DFT results

Compound & System & Method & Remark & Shortest nonbonded distance from adsorbate F to surface H [Å] & Largest change in C-F bond length on adsorption [Å] \\
\hline
octafluorocyclobutane adsorbed on GaN(0001), with OH on three in four of the top Ga atoms and H2O on the rest & not dissociated, surface concentration 0.95E14 cm-2 & r2SCAN+rVV10 & the slab has an unscreened polarization field; the surface is metastable, as it has a lower form & 2.33 & 0.010 \\